Computed values

[r2SCAN] barium copper phosphide (BaCu2P2) (I4/mmm), (100) surface, 7.9 Å thick film: surface energy γ = 0.79 J/m²
[PBEsol] barium zinc titanium selenide (BaZnTiSe4) (P4/nbm), (100) surface, 16.3 Å thick film: surface energy γ = 0.23 J/m²